Formula & Symmetry & System & Theory & Remark & Result \\
\hline
rhombohedral ordered PtGeTe₀.₂₅S₀.₇₅ & R3 & - & GGA-PBEsol & doubtful & static dielectric constant κ 29 \\
monoclinic Mg₂HfO₄ & C2/m & - & r²SCAN & - & mean distance d_avg of the 6 nearest atoms from the Hf site 2.095 Å \\
rhombohedral ordered In₀.₂₅Ga₀.₇₅Sb & R3m & - & TASK & doubtful: the gap is so narrow that the bands may be inverted & electron effective mass m* 0.02 m₀ \\
MgSnPAs & Cc & - & SevenNet-0 (machine-learned potential) & - & volume per atom 27 A^3/atom \\
RuAsTe & P21/c & +3.6% shear strain between [100] and [010] & r²SCAN & - & energy relative to the unstrained structure 8.418 meV atom⁻¹; shear stress τ 3.752 GPa \\
rhombohedral CsSr₂O₆I & R3 & - & SevenNet-0 (machine-learned potential) & - & volume per atom 18 A^3/atom \\
trigonal Ti₃TeO₅ & P31m & - & r2SCAN+D3(BJ)-ATM & - & hole conductivity effective mass (directional harmonic mean) 2.185 m₀ \\
rhombohedral SrPbSn₂O₆ & R3 & uniaxially strained by +1.6% along [0001] & r²SCAN & - & static dielectric constant κ 13 \\
orthorhombic InGaAlAs₃ & C222₁ & - & r²SCAN & - & length of lattice vector a 5.832 Å; b 17.36 Å; lattice parameter c 5.816 Å; mass density 4.920 g/cm3; average nearest-neighbor distance ⟨d_NN⟩ 2.488 Å \\
orthorhombic Ca₂Pd₂CoNiP₄ & C222 & - & r²SCAN & - & lowest zone-center optical phonon frequency (negative if imaginary) 101.0 cm-1 \\
tetragonal Ag₂ZnGeS₄ & I4̄2m & - & r²SCAN & - & hole conductivity effective mass (directional harmonic mean) 0.399 m₀ \\
VPtNi & P-6m2 & - & HISS & - & theoretical band gap 0.0 eV \\